We ran r2SCAN+rVV10 on O3 adsorbed on α-cristobalite SiO2(101) with 4.9 F per nm² (coverage 0.61 per nm², intact) (remark: not checked against measurements) and found that its adsorption energy (negative if bound) is -0.29 eV.

When OH adsorbed on Si(100)-(2×1), with one Cl on each dimer atom (coverage 0.85 per nm², intact) is calculated with RPBE-D3//r2SCAN+rVV10 (remark: not checked against measurements; at best metastable, as a reacted form is lower in r2SCAN+rVV10; a bond of the surface opens), the adsorption energy (negative if bound) is -2.47 eV.

When O3 adsorbed on hydroxylated monoclinic HfO2(-111), with 2.3 terminal OH and 2.3 bridging OH per nm² (coverage 0.76 per nm², intact) is calculated with HSE06-D3//r2SCAN+rVV10 (remark: not checked against measurements), the adsorption energy (negative if bound) is -0.46 eV.

When Zr(NMe2)4 adsorbed on amorphous Al2O3 with 7.2 F per nm² (coverage 0.45 per nm², intact) is calculated with RPBE-D3//r2SCAN+rVV10 (remark: not checked against measurements; one small patch, and a learned potential made the glass; the surface is metastable, as it has a lower form; a bond of the surface opens), the adsorption energy (negative if bound) is -2.75 eV.